* (2×2) oxygen-covered Ru(0001) surface (¼ ML in threefold hcp sites), reaction [C6H6N]* + MoO2Cl2 → Cl* + [C6H6N]MoO2Cl* at a full inhibitor layer of aniline (bound by aniline → C6H6N* + ½ H2; 4.0 per nm²), 1.76 nm² cell: rev-vdW-DF2//r2SCAN+rVV10 (remark: not checked against measurements; from a constrained structure, not a true saddle) apparent barrier (transition state vs. separated reactants) 0.88 eV, activation barrier relative to the adsorbed state 1.45 eV